Computed values

| Crystal | Case | Functional | Remark | Initial-state Al 2p binding-energy shift caused by the defect (one atom 3.0 Å from the defect's centre) [eV] | Initial-state O 1s binding-energy shift caused by the defect (one atom 3.2 Å from the defect's centre) [eV] | Initial-state Zn 2p binding-energy shift caused by the defect (one atom 3.2 Å from the defect's centre) [eV] | Initial-state O 1s binding-energy shift caused by the defect (one atom 3.3 Å from the defect's centre) [eV] | Initial-state O 1s binding-energy shift caused by the defect (one atom 3.4 Å from the defect's centre, the lower in value of 2 sorts there) [eV] | Initial-state O 1s binding-energy shift caused by the defect (one atom 3.4 Å from the defect's centre, the higher in value of 2 sorts there) [eV] |
|---|---|---|---|---|---|---|---|---|---|
| bilayer of a-Al2O3 on top of a-InGa3Zn2O8 | O vacancy with added S (charge +6; 0.3 Å into the amorphous InGa3Zn2O8 from the interface; nearest its centre are S at 0.0 Å, O at 1.5 Å and O at 1.6 Å) in a stack | PBEsol on HSE06 geometries | atoms' shifts narrowly missed their lab check; one small model of the interface; includes a wider rearrangement of the stack; an unsure alignment; atoms move off their sites; the passivant doesn't stay bonded at the defect | 0.76 | 0.36 | 1.20 | 0.91 | 1.22 | 1.57 |